With r2SCAN+D3(BJ), we obtain for Ga₃InSe₄ (No. 8) an atomic volume of 25.8 Å³ per atom.

With GGA-PBEsol, we obtain for Cd5S4Te (R3m) a stiffness matrix element C44 of 13.23 GPa.

With PET-OMat-S (machine-learned potential), we obtain for CsKB6H6 (F-43m) a bulk modulus B0 of 7 GPa.

With PET-OMat-S (machine-learned potential), we obtain for Ni₄Mn₄Co₄Cu₃Fe (No. 107) a ΔEf of 0.03 eV/atom.

With SCAN, we obtain for K2Ag2TiTe4 (P42/mcm) (remark: doubtful: it includes the strain energy of another functional's geometry) a ΔEf of -0.78 eV/atom.

Calculations on InAlO₃(101̄0) surface (No. 194) (8.5 Å thin film) with rev-vdW-DF2 yield a VBM depth below vacuum of 5.87 eV.

Calculations on Mo₂W₅ (No. 139) with GGA-PBE yield a cell parameter a of 3.175 Å and a c of 22.23 Å.

Calculations on Ge₂ScBi₃Se₄Te₄ (No. 25) with GGA-PBE yield an atomic volume of 31.2 Å³ per atom.